Simulation summary

crystal, symmetry, method, result
Mg2Mn2Ta2O9, "P-3c1, trigonal", r²SCAN, shear modulus 68 GPa; modulus of elasticity 179 GPa
Mg11Mn2O13, "P-1, triclinic", r2SCAN+U, ρ 3.90 g/cm^3; energy above the lowest-energy combination of other phases 14 meV atom⁻¹
Cd2AuAlS4, "Fmm2, orthorhombic", r²SCAN, heat of formation -0.78 eV/atom
GaSiO3, P-31m, HSE06, calculated E_gap 5.49 eV